{"compound": "hydrogen interstitial (H_i) in amorphous In-Al oxide with In:Al = 2:1", "system": "12 sampled sites that can trap electrons, Fermi level at the conduction band minimum", "method": "DD-PBE0", "remark": "a learned potential made the glass; not checked against measurements", "fraction of sites where charge state +1 has the lowest formation energy [%]": 58, "fraction of sites where charge state -1 has the lowest formation energy [%]": 42}
{"compound": "O vacancy holding one H in amorphous In-Y oxide (In:Y = 5:1)", "system": "6 sampled sites that can trap electrons, Fermi level at the conduction band minimum", "method": "HSE06", "remark": "a learned potential made the glass; not checked against measurements", "fraction of sites where charge state +1 has the lowest formation energy [%]": 100}
{"compound": "hydrogen interstitial (H_i) in a-In-Hf-Zn-O with In:Hf:Zn = 3:1:2", "system": "18 sampled sites that can trap electrons, Fermi level at the conduction band minimum", "method": "r2SCAN", "remark": "a learned potential made the glass; not checked against measurements", "fraction of sites where charge state +1 has the lowest formation energy [%]": 100}